Computed values

| crystal | system | theory | remark | result |
|---|---|---|---|---|
| O interstitial near the amorphous Al2O3/amorphous InGaZn4O7 interface | 1.4 Å from interface 2 in the amorphous Al2O3 layer, with 2 Al and 1 In nearest neighbors at charge +1 versus 2 Al and 1 In at charge -2 | hybrid DFT (HSE06) | one site in one model; the glass itself may hold the carrier; the defect moves or rebonds away from this site; its depth differs with its charge; this method missed its lab check | defect level (0/-2) above EV of a-InGaZn4O7 1.49 eV; E_CBM(a-InGaZn4O7) − ε(0/-2) 0.99 eV; defect level (0/-2) above EV of a-Al2O3 1.51 eV; E_CBM(a-Al2O3) − ε(0/-2) 3.93 eV |
| Ga on Hf's site near the interface of amorphous HfO2 on amorphous InGaZn4O7 | 3.8 Å into the amorphous HfO2 from interface 1, at a site bonded to 7 O | HISS | one site in one model; a metastable level in HSE06; includes a wider rearrangement of the stack; not converged with the cell's size; its depth differs with its charge; the same calculation in HSE06 missed its lab check | defect level (+1/0) above EV of a-InGaZn4O7 2.63 eV; defect level (0/-1) above EV of a-InGaZn4O7 1.67 eV |